Computed values

r²SCAN run on amorphous Ga-Zn-O with Ga:Zn = 2:1, O atom (bonded to 1 Ga and 2 Zn at 1.82 to 1.92 Å), defect-free, quenched sample 4 (remark: such values missed their lab check; a learned potential made the glass; the sign means little, as η is near 1) finished: C_Q(¹⁷O) = 4.06 MHz, quadrupolar asymmetry parameter η_Q = 0.98
r²SCAN run on Si, (Pt_Si + Al_Si) complex, in its lowest form at each charge (remark: the spin is unsure) finished: Ω_rel for q = -1 with E_F at the valence-band maximum = 2.2 Å3, Ω_rel for q = -1 with E_F at the conduction-band minimum = 5.1 Å3, min. slope of formation energy vs. (001) biaxial tensile strain across orientational variants of the defect, q = -1, E_F = VBM = -92 meV/%, maximum dE_f/dε over defect orientations for biaxial tensile strain in the (001) plane, q = -1, E_F at the VBM = 20 meV/%, rate of change of the formation energy with uniaxial-stress tensile strain along [110], q = -1, Fermi energy at the valence band edge, lowest value over orientations = -138 meV/%, max. dE_f/dε over orientations (uniaxial stress ∥ [110], tensile ε > 0, q = -1, E_F = E_VBM) = 52 meV/%
r²SCAN run on Cd-substituted GaAlAs2 (P-4m2, 3.12% of Ga atoms replaced, dopant density 3.4×10²⁰ cm⁻³), ordered alloy, periodic array of neutral dopants, at the undoped r2SCAN lattice, site symmetry -42m (remark: not checked against measurements) finished: interatomic distance from Cd averaged over its first nearest neighbors (1NN) = 2.587 Å, distance of Cd from the ideal lattice position = 0.00 Å, mean NN distance d_NN of the replaced atom (undoped host) = 2.460 Å
HSE06 on r2SCAN geometries run on a-InGaZnO (In:Ga:Zn = 1:3:6), O atom (bonded to 2 Ga and 1 Zn; 3.57 Å from the defect) at interstitial H (charge -1; as H on metal; nearest metals Zn at 1.6 Å, Zn at 1.8 Å, Zn at 2.6 Å, Ga at 2.9 Å and Ga at 3.4 Å) (remark: such values missed their lab check; a learned potential made the glass; usually not the lowest form at this charge; includes a lasting rearrangement of the glass) finished: C_Q(¹⁷O) = 5.69 MHz
r2SCAN ΔSCF run on amorphous In-Ga oxide (In:Ga = 2:1), In atom (with a share of the trapped electrons; neighbours O at 2.10, 2.18, 2.26, 2.26 and 2.33 Å; nearest metal In at 3.13 Å; 1.9 Å from the defect) at an O vacancy (charge 0; the missing O was bonded to 4 In; nearest metals In at 1.8 Å, In at 1.9 Å, In at 2.4 Å, In at 2.5 Å and Ga at 3.5 Å) (remark: not checked against measurements; a learned potential made the glass) finished: E_B(In 3d) − ⟨E_B(In 3d, defect-free film)⟩ = -0.55 eV
ωB97X-D3(BJ) run on post-reactive complex in the gas-phase reaction of GaClF2 with HCl to give GaCl2F and HF, singlet finished: entropy minus the summed entropies of the isolated reactants, all at 1 bar and 298 K = -117.0 J/(mol K), sum of Hirshfeld atomic charges Σq over the fragment from reactant 1 = -0.04 e
PBEsol ΔSCF on r2SCAN+rVV10 geometries run on bare (100) face of TiN, surface Ti atom (bonded to 5 N, and to I of the adsorbate; 0.1 Å below the adsorbate-free surface's top heavy atom; one of 2 alike) beside the adsorbed product of the step SiH2I2 → SiH2I* + I*, coverage 0.86 per nm² (remark: its lab check passed, but had no case like this; the program warned about the relaxation's electronic state; its calibration, in a metal, may not carry over; the product may have lower forms) finished: binding energy of the Ti 2p3/2 photoemission line (zero at the Fermi level, calibrated using one measured line) = 454.92 eV
rev-vdW-DF2 run on adsorbate-free β-phase Ga2O3(010), ordered monolayer of the thiol C4H10S (R-SH → RS* + H*, R = butyl, H* on a surface anion), 4.37 molecules per nm², 3 per cell (remark: this kind of calculation missed its lab check; such tilts were far too large) finished: mean tilt angle θ of the tails relative to the surface normal = 35.7 deg